First-principles data

Q: What does HSE06+BSE give for Sc2In2Al2GaN7 (space group #8)?
A: The refractive index at 589 nm with excitons is 2.767.

Task: estimate the HSE06+BSE result for Ba3Y4O9 (space group #146).
Answer: refractive index at 589 nm with excitons 2.086

Q: What does HSE06+BSE give for SiCN2 (space group Pmn21)?
A: The refractive index at 589 nm with excitons is 2.334.

Task: estimate the G0W0+BSE result for BiSbTe2O7 (space group C2).
Answer: refractive index at 589 nm with excitons 2.211

Q: What does G0W0+BSE give for SnSi5N8 (space group #216)?
A: The refractive index at 589 nm with excitons is 2.335.

Task: estimate the HSE06+BSE result for KLaHf2O6 (space group #12).
Answer: refractive index at 589 nm with excitons 1.882

Task: estimate the G0W0+BSE result for MgGaAlO4 (space group Imma).
Answer: refractive index at 589 nm with excitons 1.797